Y_Hf substitutional defect in the TiN(001)/m-HfO₂(010)/TiN(001) heterostructure, 2.8 Å from the outermost electrode plane at interface 1, site bonded to 7 O, 9.4×10¹³ cm⁻² by r2SCAN meta-GGA (remark: one site in one model; not checked against measurements) -> formation energy at the electrode's Fermi level (against hcp Y and hcp Hf) -1.00 eV
Al on Zr's site in a stack of orthorhombic Hf0.5Zr0.5O2 between TiN(111) electrodes with 5.6 more O per nm², 5.4 Å from the electrode's outer plane at interface 1, in the orthorhombic Hf0.5Zr0.5O2, at a site bonded to 7 O, 6.3×10¹³ per cm² by HSE06 hybrid DFT (remark: one site in one model; run without spin; a hybrid's energy for a metal is a doubtful reference; not checked against measurements) -> E^f with the electron chemical potential at the electrode Fermi level, referred to elemental fcc Al and hcp Zr 1.27 eV
oxygen vacancy in Ru(0001)/a-HfO₂/Ru(0001) stack, d = 2.3 Å from the electrode's outermost plane, interface 2, 3 Hf + 1 Ru coordination, 10.5×10¹³ cm^-2 by r2SCAN meta-GGA (remark: one site in one model; the defect moves or rebonds away from this site; includes another atom's leaving its site; not checked against measurements) -> E^f at EF of the metal electrode, vs. O₂ molecules 3.94 eV, oxygen scavenging energy of this site, with the O ending as an interstitial in the electrode interior (negative = favorable) 4.86 eV, energy cost of taking O from this site to the nearer interface (negative = energy gain) 0.68 eV
O vacancy in a stack of orthorhombic Hf0.5Zr0.5O2 between W(001) electrodes, orthorhombic Hf₀.₅Zr₀.₅O₂ side of interface 1, 4.1 Å from the outer electrode plane, site with 1 Hf and 2 Zr nearest neighbors, sheet density 7.5×10¹³ cm⁻² by LAK (remark: one site in one model; not checked against measurements) -> E^f at EF of the metal electrode, vs. O₂ molecules 6.31 eV, oxygen scavenging energy of this site, with the O ending as an interstitial in the electrode interior (negative = favorable) 6.31 eV, energy cost of taking O from this site to the nearer interface (negative = energy gain) 1.55 eV